Simulation summary

compound & system & method & remark & core-level Ta 4f7/2 binding-energy shift (relative to the substrate's own line) [eV] \\
\hline
bare θ-TaN(0001), ending in Ta & surface Ta atom (bonded to 3 N, and to O of the adsorbate; level with the adsorbate-free surface's top heavy atom) beside reacted EtOH (split into C2H5O (on Ta) and H (on Ta)), coverage 1.12 × 10¹⁴ cm⁻² & PBEsol ΔSCF on r2SCAN+rVV10 geometries & its lab check passed, but had no case like this; the surface is metastable, as it has a lower form; other products may be lower & -0.45 \\